At the r2SCAN+D3(BJ) level, a neutral iodine vacancy defect (site 1 of 3) in BrI3Mg2 (space group Pm, #6) (24-atom host supercell) shows an average displacement of first-nearest-neighbor atoms away from the defect site of -0.094 Å and a maximum host-atom displacement of 0.153 Å.
At the r²SCAN level, neutral antisite arsenic on the selenium sublattice (site 1 of 2) in AsSbSe2Y4 (space group P2/m, #10) (32-atom host supercell) shows an average displacement of first-nearest-neighbor atoms away from the defect site of -0.079 Å and a maximum host-atom displacement of 0.090 Å.
According to r²SCAN, a neutral cobalt vacancy defect (site 1 of 4) in Co8MoNb2Ta (space group Cm, #8) (36-atom host supercell) has an average displacement of first-nearest-neighbor atoms away from the defect site of -0.033 Å and a maximum host-atom displacement of 0.093 Å.
At the r²SCAN level, a neutral Ga-on-Pt antisite in Rh3PtGa2 (space group P2/m) (24-atom cell) shows an average displacement of first-nearest-neighbor atoms away from the defect site of -0.015 Å and a maximum host-atom displacement of 0.084 Å.
According to r²SCAN, a neutral Si vacancy (site 4 of 5) in SnSi5CGe5 (space group Cm) (36-atom cell) has an average displacement of first-nearest-neighbor atoms away from the defect site of -0.358 Å and a maximum host-atom displacement of 0.442 Å.
At the HSE06 level, neutral antisite selenium on the zinc sublattice (site 4 of 5) in Hg3S3Se5Zn5 (space group P3m1, #156) (48-atom host supercell) shows an average displacement of first-nearest-neighbor atoms away from the defect site of 0.174 Å and a maximum host-atom displacement of 0.325 Å.
According to r²SCAN, a neutral boron vacancy defect (9-fold site) in B3CoW3 (space group Cmcm, #63) (42-atom host supercell) has an average displacement of first-nearest-neighbor atoms away from the defect site of -0.019 Å and a maximum host-atom displacement of 0.035 Å.
At the r²SCAN level, a neutral carbon vacancy defect in CGaTi2 (space group R-3m, #166) (28-atom host supercell) shows an average displacement of first-nearest-neighbor atoms away from the defect site of 0.067 Å and a maximum host-atom displacement of 0.067 Å.